DFT results

Within r²SCAN, Ag2ScF6 (space group #58) is found to have a mean Bader charge (Ag) of 1.08 e, a mean Bader charge (Sc) of 2.25 e and a mean Bader charge (F) of -0.73 e.

Within r²SCAN, Y3MgRhIr2In2 (space group #38) is found to have a mean Bader charge (Y) of 1.68 e, a mean Bader charge (Mg) of 1.45 e, a mean Bader charge (Rh) of -1.88 e, a mean Bader charge (Ir) of -2.28 e and a mean Bader charge (In) of -0.02 e.

Within r²SCAN, KV5Se8 (space group #8) is found to have a mean Bader charge (K) of 0.84 e, a mean Bader charge (V) of 1.37 e and a mean Bader charge (Se) of -0.96 e.

Ca3AuZn3 (space group #12) was studied in r²SCAN, where its mean Bader charge (Ca) equals 1.34 e, its mean Bader charge (Au) equals -1.45 e and its mean Bader charge (Zn) equals -0.86 e.

Within r²SCAN, MnFe3Si8 (space group #123) is found to have a mean Bader charge (Mn) of -0.15 e, a mean Bader charge (Fe) of -0.54 e and a mean Bader charge (Si) of 0.22 e.

LuNiOsSi2 (space group #119) was studied in r²SCAN, where its mean Bader charge (Lu) equals 1.72 e, its mean Bader charge (Ni) equals -0.37 e, its mean Bader charge (Os) equals -2.04 e and its mean Bader charge (Si) equals 0.35 e.

Within r2SCAN+rVV10, Rb3SiS3 (space group #12) is found to have a mean Bader charge (Rb) of 0.81 e, a mean Bader charge (Si) of 1.98 e and a mean Bader charge (S) of -1.47 e.

Ba3SrTe2O9 (space group P-3m1) was studied in r²SCAN, where its mean Bader charge (Ba) equals 1.62 e, its mean Bader charge (Sr) equals 1.59 e, its mean Bader charge (Te) equals 2.77 e and its mean Bader charge (O) equals -1.33 e.

TiNbGa6 (space group #123) was studied in r²SCAN, where its mean Bader charge (Ti) equals 1.18 e, its mean Bader charge (Nb) equals 0.72 e and its mean Bader charge (Ga) equals -0.32 e.

Within r²SCAN, La2Pt4BiSb3 (space group #115) is found to have a mean Bader charge (La) of 1.66 e, a mean Bader charge (Pt) of -1.12 e, a mean Bader charge (Bi) of 0.37 e and a mean Bader charge (Sb) of 0.27 e.

Within r²SCAN, LaY2Al (space group P4/mmm) is found to have a mean Bader charge (La) of -0.22 e, a mean Bader charge (Y) of 0.97 e and a mean Bader charge (Al) of -1.72 e.

Within r²SCAN, beta-HfF4 is found to have a mean Bader charge (Hf) of 2.99 e and a mean Bader charge (F) of -0.75 e.

La4BiPSe2 (space group #10) was studied in r2SCAN+rVV10, where its mean Bader charge (La) equals 1.59 e, its mean Bader charge (Bi) equals -1.58 e, its mean Bader charge (P) equals -1.87 e and its mean Bader charge (Se) equals -1.46 e.

HfCr2Pt9 (space group #123) was studied in r²SCAN, where its mean Bader charge (Hf) equals 2.00 e, its mean Bader charge (Cr) equals 1.17 e and its mean Bader charge (Pt) equals -0.48 e.

Within r²SCAN, Ce8C4O3 (space group #12) is found to have a mean Bader charge (Ce) of 1.49 e, a mean Bader charge (C) of -1.89 e and a mean Bader charge (O) of -1.42 e.

Within r²SCAN, Na2CeBiS4 (space group #10) is found to have a mean Bader charge (Na) of 0.87 e, a mean Bader charge (Ce) of 1.87 e, a mean Bader charge (Bi) of 1.38 e and a mean Bader charge (S) of -1.25 e.

La2Pt3Ga2 (space group Cmcm) was studied in r²SCAN, where its mean Bader charge (La) equals 1.61 e, its mean Bader charge (Pt) equals -1.32 e and its mean Bader charge (Ga) equals 0.36 e.

ZrTi3Sb2P2 (space group #156) was studied in r²SCAN, where its mean Bader charge (Zr) equals 1.56 e, its mean Bader charge (Ti) equals 1.40 e, its mean Bader charge (Sb) equals -1.11 e and its mean Bader charge (P) equals -1.78 e.

NiV2O6 (space group #12) was studied in r2SCAN+U, where its mean Bader charge (Ni) equals 1.44 e, its mean Bader charge (V) equals 2.33 e and its mean Bader charge (O) equals -1.02 e.

Within r²SCAN, La8Cu2In (space group #12) is found to have a mean Bader charge (La) of 0.63 e, a mean Bader charge (Cu) of -1.65 e and a mean Bader charge (In) of -1.74 e.

Fe14NiIr (space group #65) was studied in r²SCAN, where its mean Bader charge (Fe) equals 0.11 e, its mean Bader charge (Ni) equals -0.29 e and its mean Bader charge (Ir) equals -1.24 e.

SrNi(SO4)2 (space group #148) was studied in r2SCAN+U, where its mean Bader charge (Sr) equals 1.73 e, its mean Bader charge (Ni) equals 1.48 e, its mean Bader charge (S) equals 4.07 e and its mean Bader charge (O) equals -1.42 e.

Within r2SCAN+rVV10, Ho2Te5O13 (space group #2) is found to have a mean Bader charge (Ho) of 2.28 e, a mean Bader charge (Te) of 2.41 e and a mean Bader charge (O) of -1.28 e.

Within r²SCAN, BaCo2Ga3Al6 (space group #191) is found to have a mean Bader charge (Ba) of 1.18 e, a mean Bader charge (Co) of -2.60 e, a mean Bader charge (Ga) of -0.31 e and a mean Bader charge (Al) of 0.83 e.